Simulation summary

1. Ba2Cl2PTl [P-6m2]: GW (G0W0 from LDA) calculated band gap 1.4 eV
2. B3Co6GeHf3Si2 [Fmm2], ε_biax = -0.75% in the (001) plane: r2SCAN meta-GGA longest distance from Hf to its first shell of neighbours 3.079 Å, strain normal to the (001) plane 0.650 %